DFT results

According to DFT-r2SCAN, Na2HgSnS4 (I-4) has an E_form of -0.82 eV atom⁻¹. At the DFT-PBEsol level, hexagonal CaZnGe (P6_3/mmc) (keeping the CaZnSi lattice) shows a calculated band-gap energy of 0.00 eV. At the HISS level, rhombohedral Mg2Zn3S4Te (R3m) shows a calculated band-gap energy of 1.51 eV. According to DFT (LDA), monoclinic WMo3 (C2/m) has an electronic density of states near the Fermi level (within about 0.4 eV) of 0.636 states/eV per atom. At the DFT-r2SCAN level, tetragonal CsMg4PAs2 (P4/mmm) shows a static εr of 12.2. According to DFT-r2SCAN, tetragonal Ba2Cu2CoO2Se2 (I4/mmm) (remark: doubtful: the run may have ended in a false, metastable or unconverged electronic or spin state) has a V/N of 18.4 Å^3/atom. According to DFT-HSE06, Nb3Rh (Pm-3n) has an electronic density of states near the Fermi level (within about 0.2 eV) of 0.387 states/eV per atom. According to DFT-PBEsol, rhombohedral NaNiCl3 (R-3) has an E_form of -1.10 eV atom⁻¹.